Computed values

With PBEsol, we obtain for trigonal Al3GaAs3Sb (space group P3m1) (biaxially strained by -2.4% in the (0001) plane) a mean atomic volume of 23.4 Å^3/atom.

Calculations on rhombohedral ordered Ba0.5Sr0.5F (space group R-3m) with LDA yield an E_form of -3.04 eV/atom.

With r²SCAN, we obtain for tetragonal MoNbSi4 (space group P4/mmm) a mean atomic volume of 14.0 Å^3/atom.

Calculations on Ti6RhNi (space group Pm-3) with PBEsol yield a bulk modulus B_0 of 152 GPa.

Calculations on orthorhombic VNbN2 (space group Imm2) (uniaxially strained by +1.2% along [001]) with HSE12s yield a calculated band gap of 0.00 eV.

With vdW-DF2, we obtain for hexagonal Ga2AlPdSr2 (space group P-6m2) an E_form of -0.61 eV/atom.

Calculations on orthorhombic Ga4Zn2InMgBa2 (space group C222) (biaxially strained by -1.5% in the (001) plane) with HSE06 yield a mean atomic volume of 23.6 Å^3/atom.

With r²SCAN, we obtain for ZnHgO2 (space group R-3m) a frequency of the lowest Γ-point optical mode (negative values denote imaginary frequencies) of 94.47 1/cm.

With PBEsol, we obtain for monoclinic WLuN3 (space group P2_1/m) (remark: doubtful) an ε_s of 20.2.

Calculations on orthorhombic SnWO4 (biaxially strained by +1% in the (001) plane) with HSE06 (remark: doubtful: two programs disagree under PBEsol) yield a calculated minimum direct band gap of 2.481 eV. Measurements on unstrained SnWO4 (β, P213) find an optical gap of 2.91 eV (powder, microcubes).

Calculations on hexagonal SnAlMo4C2 (space group P-6m2) with LDA yield a DOS near E_F (about ±0.2 eV) of 0.664 states/eV per atom.

Calculations on orthorhombic PbGeSiN4 (space group Imma) with PET-OMat-S (machine-learned potential) yield a bulk modulus B_0 of 186 GPa.

With r2SCAN+D3(BJ), we obtain for α-Bi2SeO5 (space group Aem2) a frequency of the lowest Γ-point optical mode (negative values denote imaginary frequencies) of 16.21 1/cm.

Calculations on AlB2-type titanium diboride with HSE12s yield a calculated band gap of 0.00 eV. When it is measured, the band gap is 0 eV (a metal, no gap).

Calculations on monoclinic Y4PAsBiSb (space group P2/m) with r²SCAN yield an average distance from the Y site to its 6 nearest neighbors of 3.005 angstrom.

With PBEsol, we obtain for tetragonal Al2SiTe (space group I-42d) an elastic Debye temperature θ_D of 330.6 K.

With OFR2, we obtain for hexagonal Al2NiPtTi2 (space group P-6m2) a DOS near E_F (about ±0.2 eV) of 0.759 states/eV per atom.

With r²SCAN, we obtain for tetragonal AuPtCa2N (space group P4/mmm) an E_form of -0.83 eV/atom.

With PBEsol, we obtain for tetragonal InKMg2S4 (space group I-42m) (lattice parameters set to Mg2AgInS4 values) a one-third of the trace of the high-frequency dielectric tensor of 4.400, a long-wavelength refractive index n_∞ averaged over polarisation directions of 2.098 and an extraordinary minus ordinary refractive index of 0.095.

With r²SCAN, we obtain for ZrTiIr6 (space group P4/mmm) a ρ(300 K) of 13.7 μΩ-cm.

Calculations on Nb2Co (space group I4/mcm) (-1.5% biaxial strain in the (110) plane) with PET-OMAD-S (machine-learned potential) yield a mean atomic volume of 14.9 Å^3/atom.

With BEEF-vdW, we obtain for ScHf3N2S2 (space group P3m1) an E_form of -1.60 eV/atom.

Calculations on tetragonal MgCaK2As2 (space group P-4m2) with r²SCAN yield a calculated minimum direct band gap of 1.766 eV.

With PBEsol, we obtain for YP5 (space group P21/m) (remark: without LO-TO splitting) a highest optical phonon frequency at Γ of 494 1/cm.